Calculated properties

DFT (r2SCAN) predicts that an O atom (bonded to 2 Ga and 1 Zn; to 1 In, 2 Ga and 1 Zn without the defect; 2.83 Å from the defect) at interstitial H (charge -1; as a hydroxyl; nearest metals In at 2.6 Å, Zn at 2.6 Å, Ga at 3.0 Å, Ga at 3.0 Å and Ga at 3.1 Å) in amorphous InGaZnO4 of low density (5.24 g/cm³) (remark: such values missed their lab check; a learned potential made the glass; metals trap two of the electrons, and in HSE06 such forms are almost never as stable as charge +1) has a ¹⁷O quadrupole coupling constant (C_Q) of 4.75 MHz and an EFG asymmetry parameter η of 0.58.